Calculated properties

| Crystal | Case | Functional | Remark | Oxygen K-edge XAS onset (0.25 Mb cross-section threshold) [eV] | Spectral centroid Ec of the oxygen K-edge absorption in the range 528 to 548 eV [eV] | O K-edge XAS peak position (1st of 3 peaks) [eV] | Position of the 2nd of 3 oxygen K-edge absorption peaks [eV] | Energy of the 3rd of 3 absorption maxima at the oxygen K edge [eV] |
|---|---|---|---|---|---|---|---|---|
| amorphous InGaZnO₄ with a low mass density of 5.24 g cm⁻³ | O atom (neighbours Ga at 1.87 Å (which has 4 O), Ga at 1.94 Å (5 O), Zn at 1.99 Å (4 O)), defect-free, quenched sample 2, 1 eV broadening, energy scale calibrated to ZnO's measured peak | r2SCAN with half a core hole | such values missed their lab check; a learned potential made the glass | 531.92 | 539.30 | 534.1 | 536.8 | 541.2 |